Calculated properties

According to r2SCAN, the (100) surface plane of Ca₄O₁₉Ta₆ (space group I23) has a surface energy of 1.0 J/m2.

At the r2SCAN level, B₂MnMo₂ (space group P4/mbm) shows a bulk modulus of 276 GPa.

According to r2SCAN, Ge₃TaTi₄ (space group I4/mcm) has an energy of formation of -0.7 eV/atom.

According to an optimally tuned hybrid with spin-orbit coupling, Li₅O₅Sb (space group C2/m) has a calculated band gap of 6.4 eV.

At the derived from HSE06, and from the study of self-trapping (r2SCAN, with the carrier's self-interaction removed), with any spin-orbit correction level, In₂O₉Sc₄ (space group P-3c1) shows a calculated band gap, with any spin-orbit shift, less the depth of the self-trapped hole's level of 3.96 eV.

At the r2SCAN level, Rh7As (space group Fm-3m) shows a share of the equilibrium shape on {100} of 10.6 %.

At the r2SCAN level, the (110) surface plane of NbSnTi₂ (space group Fm-3m) (slab: large) shows an adsorption energy of H by r2SCAN of -1.277 eV.

At the r2SCAN level, the (11-21) surface of Hf4Al3 (space group P6/mmm) shows a surface energy of 2.1 J/m2.